formula  space group  system  experimental value  functional  energy of formation [eV/atom]
LiB13C2  Imma  -  -  rev-vdW-DF2  -0.18
Ca4Ag4Bi2O9  P-3  nonmagnetic calculation  -  DFT (r2SCAN)  -1.67
ZrCo2Si2  I4/mmm  -  -  DFT (r2SCAN)  -0.74
palmierite-type Ba3Nb2O8  R-3m  -  -  DFT (r2SCAN)  -3.16
Pa2Si  P6222  -  -  DFT (r2SCAN)  -0.36
TeO3  P6322  -  TeO3 (R-3c): formation enthalpy = -348 kJ/mol, or -0.902 eV/atom (298 K)  r2SCAN+rVV10  -0.95
Hf2Ti3ZnB8  R-3m  -  -  DFT (r2SCAN)  -0.95